Crystal & Symmetry & Method & Result \\
\hline
NaVO$_2$ & C2/m, no. 12 & r2SCAN+U & mean Bader basin volume (Na) 7.5 Å³; mean Bader basin volume (V) 8.0 Å³; mean Bader basin volume (O) 13.2 Å³ \\
ZrNi$_4$Ag & F$\bar{4}$3m, no. 216 & DFT (r2SCAN) & field gradient Vzz (Zr) 0.00 ×10²¹ V/m²; field gradient Vzz (Ni) -1.42 ×10²¹ V/m²; field gradient's asymmetry (Ni) 0.00; quadrupole coupling size (Ni) 5.57 MHz; highest NQR line (Ni) 2.79 MHz; field gradient Vzz (Ag) 0.00 ×10²¹ V/m² \\
Ta$_2$Ni$_9$Sn & P4/mmm, no. 123 & DFT (r2SCAN) & elastic constant (C11) 302 GPa; elastic constant (C12) 176 GPa; elastic constant (C13) 169 GPa; elastic constant (C33) 289 GPa; elastic constant (C44) 101 GPa; elastic constant (C66) 120 GPa \\
Cs2Na2NpTe4 & C2/m & r2SCAN+rVV10 & band centre from the valence band top (filled shells, Te 5s) -9.63 eV; electrons per atom (filled shells, Te 5p) 4.8; band centre from the valence band top (filled shells, Te 5p) -1.05 eV \\
Bi$_3$CeTl$_3$S$_8$ & R-3m, #166 & r2SCAN+rVV10 & computed least direct gap 0.50 eV; computed band gap with spin-orbit coupling 0.39 eV \\
K$_2$ThCl$_8$ & C2/m, no. 12 & r2SCAN+rVV10 & hole mass (at 6° from the normal to the bc plane) 3.2 m_e; hole mass (along b) 5.4 m_e; hole mass (at 6° from c) 14 m_e \\
V4Pd5 & I4/mmm & DFT (r2SCAN) & field gradient Vzz (V) 1.35 ×10²¹ V/m²; field gradient's asymmetry (V) 0.04; quadrupole coupling size (V) 1.70 MHz; highest NQR line (V) 0.365 MHz \\
Hf$_5$N$_2$ & C2/c, no. 15 & DFT (r2SCAN) & energy of formation -1.16 eV per atom \\
ThAsS & P4/nmm, no. 129 & DFT (r2SCAN) & mean interband ε2 from 800 to 2500 nm 6.4 \\
KAg2SbS4 & I-42m & r2SCAN+rVV10 shifted to the HSE06 gap & refractive index at long wavelengths 2.44; electronic permittivity 5.95; refractive index at 589 nm 2.71; birefringence at long wavelengths 0.222; birefringence at 589 nm 0.300; onset of direct absorption at 1 per μm 2.48 eV \\
LiBaZr2F11 & I4/m & DFT (r2SCAN) & bulk modulus 65 GPa \\
Sc$_3$Ir$_4$Si$_4$ & Immm, no. 71 & DFT (r2SCAN) & elastic constant (C44) 77.4 GPa; elastic constant (C55) 88.7 GPa; elastic constant (C66) 103 GPa \\
La$_{10}$Tc$_2$Br$_{15}$ & P$\bar{1}$, no. 2 & r2SCAN+rVV10 & field gradient Vzz (Tc) -36.6 ×10²¹ V/m²; field gradient's asymmetry (Tc) 0.23; quadrupole coupling size (Tc) 114 MHz; highest NQR line (Tc) 19.0 MHz \\
NH4PbCl3 & R3 & r2SCAN shifted to the HSE06 gap + spin-orbit coupling & computed onset above band gap 0.16 eV; onset of direct absorption at 10 per μm 3.52 eV; direct absorption at 589 nm 0.00 per μm; efficiency of an ideal solar cell 0.5 μm thick by direct absorption 9.2 % \\
Ta6S & P-1 & DFT (r2SCAN) & elastic constant (C45) 7.6 GPa; elastic constant (C46) -2.1 GPa; elastic constant (C56) 18.7 GPa \\
Zr$_3$O$_3$N$_2$ & Cmcm, no. 63 & r2SCAN shifted to the HSE06 gap & onset of direct absorption at 1 per μm 4.22 eV; computed onset above band gap 0.14 eV; onset of direct absorption at 10 per μm 4.40 eV; direct absorption at 589 nm 0.00 per μm; efficiency of an ideal solar cell 0.5 μm thick by direct absorption 0.0 % \\